PBEsol run on Sc₆Se₅ [#12] finished: volume per atom = 21 Å3/atom
rVV10 run on SnSbTe₃ [#2] finished: electronic density of states near the Fermi level (within about 0.4 eV) = 0.494 states/eV per atom
N12 run on SnZn3S4 [P-43m] finished: formation enthalpy = -0.5 eV/atom
vdW-DF-cx run on Sr3Pt7Au2 [C2/m], Cd substituting for Au, 1 in 6 finished: electronic density of states near the Fermi level (within about 0.4 eV) = 0.514 states/eV per atom